C6H16B2Cl4N2 in P-1, +3% biaxial strain in the (001) plane by r2SCAN+D3(BJ) (remark: doubtful) → directionally averaged hole effective mass (harmonic mean) 4.189 m_e
Hf3S4SeTe in P3m1 by rev-vdW-DF2 → D(E) averaged from about 0.2 eV below to about 0.2 eV above EF 0.216 states/eV per atom
ZrV2C2 in Immm by HSE06 → mean atomic volume 12 Å3/atom
Mg4IrCu3 in P4/mmm by PBEsol → mean atomic volume 15 Å3/atom